BaPdSr2 in Cmcm was studied in r²SCAN+rVV10, where its Re(ε) at 633 nm equals -5.9 and its ε2 at 633 nm equals 9.2.
HfCo2P2 in I4/mmm was studied in r²SCAN, where its Re(ε) at 633 nm equals 1.3 and its ε2 at 633 nm equals 21.
Within r²SCAN, Ca3Sn4 in Immm is found to have a Re(ε) at 633 nm of 9.8 and an ε2 at 633 nm of 15.
Within r²SCAN, Heusler Ag2InLi in Fm-3m is found to have a Re(ε) at 633 nm of -13 and an ε2 at 633 nm of 2.3.
Ag5FS2 in Cm was studied in r²SCAN, where its Re(ε) at 633 nm equals 8.0 and its ε2 at 633 nm equals 7.1.
AlZnZr3 in Cmcm was studied in r²SCAN, where its Re(ε) at 633 nm equals 4.2 and its ε2 at 633 nm equals 30.
Cu2Ga3Y in P6/mmm was studied in r²SCAN, where its Re(ε) at 633 nm equals -6.3 and its ε2 at 633 nm equals 36.
Within r²SCAN, Rh7Zr in Fm-3m is found to have a Re(ε) at 633 nm of -23 and an ε2 at 633 nm of 23.
Within r²SCAN, Ba3CaMg8 in R3m is found to have a Re(ε) at 633 nm of -12 and an ε2 at 633 nm of 8.0.
Within r²SCAN, Mg2Pt3Si5 in Cmc21 is found to have a Re(ε) at 633 nm of 2.9 and an ε2 at 633 nm of 18.
AgAu4Zn2Al in R-3m was studied in r²SCAN, where its Re(ε) at 633 nm equals -15 and its ε2 at 633 nm equals 17.
Within r²SCAN, As2Gd2O2VZn in P-4m2 is found to have a Re(ε) at 633 nm of 7.8 and an ε2 at 633 nm of 2.6.
Within r²SCAN, Al5MoRu6 in Cmmm is found to have a Re(ε) at 633 nm of 13 and an ε2 at 633 nm of 18.
Within r²SCAN, Ir9LaSc2 in R-3m is found to have a Re(ε) at 633 nm of -7.5 and an ε2 at 633 nm of 33.
Zr2CoGa8 in P4/mmm was studied in r²SCAN, where its Re(ε) at 633 nm equals 1.9 and its ε2 at 633 nm equals 23.
Ag2Sn3Y2 in Cmcm was studied in r²SCAN, where its Re(ε) at 633 nm equals 4.0 and its ε2 at 633 nm equals 24.
Within r²SCAN, Ba2Pd2Zn in C2/c is found to have a Re(ε) at 633 nm of -3.2 and an ε2 at 633 nm of 13.
CuNiPd2 in Fm-3m was studied in r²SCAN, where its Re(ε) at 633 nm equals -14 and its ε2 at 633 nm equals 21.
Within r²SCAN, Si2TiZr in P21/m is found to have a Re(ε) at 633 nm of 2.0 and an ε2 at 633 nm of 18.
Within r²SCAN, Al2Ca in Imma is found to have a Re(ε) at 633 nm of 6.4 and an ε2 at 633 nm of 31.
Al3LaSc5 in P63/mcm was studied in r²SCAN, where its Re(ε) at 633 nm equals -0.77 and its ε2 at 633 nm equals 16.
Au2Ge4Sr3 in C2/m was studied in r²SCAN, where its Re(ε) at 633 nm equals 3.6 and its ε2 at 633 nm equals 14.
Bi2MgY in P4/nmm was studied in r²SCAN+rVV10, where its Re(ε) at 633 nm equals 7.8 and its ε2 at 633 nm equals 21.
Ca4MgZn in P4/mmm was studied in r²SCAN, where its Re(ε) at 633 nm equals -9.6 and its ε2 at 633 nm equals 4.3.